Crystal  Symmetry  Case  Theory  Remark  Result
hafnium(IV) oxide  Pca2_1, No. 29  Ti_Hf–Si_Hf  PBE0  Si_Hf–Ti_Hf(-4) may not be converged  binding energy (positive if they attract) (Si_Hf(-2) + Ti_Hf(-2) → Si_Hf–Ti_Hf(-4)) -0.34 eV
SrCa3Sn2(011)  Pmc2_1, No. 26  outermost layer CaSn, subsurface Sr, from the bulk band edges  DFT-r2SCAN  -  electron affinity 2.69 eV